When Sr$_\text{Al}$ in ordered In$_{0.125}$Al$_{0.875}$N [No. 8] (alloy with ordered site occupancy, 2a crystallographic site with 4 adjacent nitrogen atoms, 1.91 Å away on average) is calculated with DD-RSH-CAM, the nearest-neighbour distance d$_{NN}$ of Sr (neighbour: N), charge -1 is 2.31 angstrom and the Sr off-site displacement, q = -1 is 0.06 angstrom.
We ran r2SCAN on Sr$_\text{C}$ in Si$_{2}$CN$_{4}$ [No. 41] (remark: this charge state isn't settled) and found that its nearest-neighbour distance d$_{NN}$ of Sr (neighbour: N), charge +1 is 2.40 angstrom, its Sr off-site displacement, q = +1 is 2.52 angstrom, its nearest-neighbour distance d$_{NN}$ of Sr (neighbour: N), charge 0 is 2.36 angstrom, its Sr off-site displacement, q = 0 is 2.39 angstrom, its nearest-neighbour distance d$_{NN}$ of Sr (neighbour: N), charge -1 is 2.35 angstrom and its Sr off-site displacement, q = -1 is 1.96 angstrom.